Computed values

[r2SCAN meta-GGA] CaLa2S4 (I-42d): calculated density = 4.49 g/cm3, formation energy ΔEcp relative to the most competing phases = 14 meV atom⁻¹, cohesive energy per atom = 5.60 eV per atom [experiment: CaLa2S4 (I-43d): density 4.61 g/cm³]
[r2SCAN meta-GGA] PdCo7Si8 (P-1), nonmagnetic calculation: calculated density = 6.52 g/cm3, cohesive energy per atom = 5.05 eV per atom, Fermi-level density of states = 0.373 per eV per atom
[r2SCAN meta-GGA] gadolinium titanate pyrochlore: calculated density = 6.58 g/cm3, formation energy ΔEcp relative to the most competing phases = -7 meV atom⁻¹, cohesive energy per atom = 6.98 eV per atom [experiment: density 6660 kg/m³]
[r2SCAN+rVV10] Al2MgLi3 (P2_1/m): calculated density = 1.58 g/cm3, formation energy ΔEcp relative to the most competing phases = 53 meV atom⁻¹, cohesive energy per atom = 2.47 eV per atom, Fermi-level density of states = 0.27 per eV per atom
[r2SCAN meta-GGA] Rh2Ti (Cmmm): calculated density = 9.87 g/cm3, formation energy ΔEcp relative to the most competing phases = 28 meV atom⁻¹, cohesive energy per atom = 5.95 eV per atom, Fermi-level density of states = 0.67 per eV per atom
[r2SCAN meta-GGA] Sc4Ni3Si (Pmm2): calculated density = 4.72 g/cm3, formation energy ΔEcp relative to the most competing phases = 53 meV atom⁻¹, cohesive energy per atom = 4.89 eV per atom, Fermi-level density of states = 0.89 per eV per atom
[r2SCANh] Nb8GaY7O32 (P1): calculated density = 5.57 g/cm3, formation energy ΔEcp relative to the most competing phases = 33 meV atom⁻¹
[r2SCAN meta-GGA] PrTaO4 (praseodymium orthotantalate) (P2_1/c): calculated density = 7.94 g/cm3, formation energy ΔEcp relative to the most competing phases = 14 meV atom⁻¹
[r2SCAN meta-GGA] GaCoFeV (F-43m): calculated density = 8.24 g/cm3, formation energy ΔEcp relative to the most competing phases = 22 meV atom⁻¹, cohesive energy per atom = 4.46 eV per atom, Fermi-level density of states = 0.35 per eV per atom
[r2SCAN meta-GGA] Cu9CaSi2 (I4_1/amd): calculated density = 6.97 g/cm3, formation energy ΔEcp relative to the most competing phases = 23 meV atom⁻¹, cohesive energy per atom = 4.03 eV per atom, Fermi-level density of states = 0.40 per eV per atom
[r2SCAN+D4] Pt2Te3 (R-3m): calculated density = 10.64 g/cm3, formation energy ΔEcp relative to the most competing phases = -2 meV atom⁻¹, Fermi-level density of states = 0.26 per eV per atom
[vdW-DF-cx] Ge2Se3 (R-3m): calculated density = 5.84 g/cm3, formation energy ΔEcp relative to the most competing phases = 2 meV atom⁻¹, Fermi-level density of states = 0.45 per eV per atom
[r2SCAN meta-GGA] Fe2Co3Ge (P-3m1): calculated density = 8.64 g/cm3, formation energy ΔEcp relative to the most competing phases = 2 meV atom⁻¹, cohesive energy per atom = 4.77 eV per atom, Fermi-level density of states = 0.21 per eV per atom
[r2SCAN meta-GGA] Fe4CoAl2 (R-3m): calculated density = 6.66 g/cm3, formation energy ΔEcp relative to the most competing phases = 54 meV atom⁻¹, cohesive energy per atom = 4.58 eV per atom, Fermi-level density of states = 0.53 per eV per atom
[r2SCAN+rVV10] In2S3 (indium sulfide) (I4_1md): calculated density = 3.63 g/cm3, formation energy ΔEcp relative to the most competing phases = 108 meV atom⁻¹, cohesive energy per atom = 3.57 eV per atom [experiment: In2S3 (I41/amd): cohesive energy 3.45 eV per atom (heats of formation); In2S3 (β, I41/amd): density 4.63 g/cm³ (300 K)]
[r2SCAN meta-GGA] AlInMgO4 (Cmcm): calculated density = 4.72 g/cm3, formation energy ΔEcp relative to the most competing phases = 113 meV atom⁻¹, cohesive energy per atom = 5.32 eV per atom